Computed values

[DFT-PBEsol] diamond-cubic Ge, Si(Ge)-Li(i), expt. lattice, q = +1, C2v: average Li–Ge bond length (4 bonds of the defect Li, 64-site supercell, single k-point) = 2.531 Å, average Si–Ge bond length (4 bonds of the defect Si, 64-site supercell, single k-point) = 2.426 Å